bare Cu(111) slab, reaction Ru(tmm)(CO)3 → Ru(tmm)(CO)2* + CO* (Ru(tmm)(CO)3 = tricarbonyl(trimethylenemethane)ruthenium) at a full inhibitor layer of CF3COOH (bound by CF3COOH → C2O2F3* + ½ H2; 6.1 per nm²), 1.48 nm² cell / r2SCAN+rVV10 (remark: a surface atom is drawn up, over an unknown barrier; an unconfirmed saddle) / transition-state Ru–C distance (reacting atoms) 2.67 angstrom / transition-state C–Cu distance (reacting atoms) 1.82 angstrom
the reaction Al(C2H5)3F* → Al(C2H5)3* + F* on Al-terminated Al3Ti(110) / harmonic transition-state theory on optB88-vdW//rev-vdW-DF2 (remark: the same calculation in rev-vdW-DF2 missed its lab check on barriers; only an estimate, as no saddle converged; a reactant or product has no intact minimum) / log10 of the forward rate constant in s⁻¹ at 200 °C 4.9 / log10 of the forward rate constant in s⁻¹ at 300 °C 6.5 / log10 of the forward rate constant in s⁻¹ at 400 °C 7.5
uncharged aqueous species [MoF₄(H₂O)₂], octahedral, triplet / ωB97M-V/SMD//B3LYP-D4 with no outer waters (remark: a structure keeps a stray imaginary mode) / smallest Wiberg bond order among the Mo–F bonds 0.63 / max Wiberg BO for Mo–F bonds 0.64 / Mo–OH2 Wiberg bond index 0.35
6-atom Mo cluster on TiN(111) terminated by a complete O layer at the positions of the next N layer, lowest form found, unreacted with the surface / r2SCAN+rVV10 (remark: this method missed its lab check; the program warned about an electronic state; an idealized termination) / adatom detachment energy (one atom, final state an isolated adatom) 1.41 eV